Calculated properties

1. nitrogen vacancy (V_N) in the vicinity of the Al2O3/GaN(0001) interface, interface 1 (Al2O3 on Ga-polar GaN(0001)), 1.5 Å into the GaN: DFT-HSE06 (remark: one site in one model; the defect moves or rebonds away from this site; includes a wider rearrangement of the stack; this method missed its lab check) transition level above valence band of GaN (+3/+1) 1.49 eV
2. H_i near the SiO2/GaN interfaces (polar faces of GaN), 3.6 Å inside the amorphous SiO2 from interface 2, where it meets the N face (000-1) of GaN, charge +1 geometry bonded to 1 O, charge -1 geometry bonded to 1 Ga: DFT-HSE06 (remark: one site in one model; includes a wider rearrangement of the stack; this method missed its lab check) transition level above valence band of GaN (+1/-1) 3.15 eV, transition level below conduction band of GaN (+1/-1) 0.06 eV, transition level above valence band of amorphous SiO2 (+1/-1) 4.18 eV, transition level below conduction band of amorphous SiO2 (+1/-1) 3.29 eV
3. N vacancy near the Si3N4/polar-GaN interfaces, 1.4 Å inside the a-Si3N4 layer, measured from interface 2 with the N-face (000-1) of GaN, site bonded to 3 Si atoms: DFT-HSE06 (remark: one site in one model; not converged with the cell's size; this method missed its lab check) transition level above valence band of GaN (+1/-1) 2.75 eV, transition level below conduction band of GaN (+1/-1) 0.46 eV, transition level above valence band of amorphous Si3N4 (+1/-1) 2.43 eV, transition level below conduction band of amorphous Si3N4 (+1/-1) 2.01 eV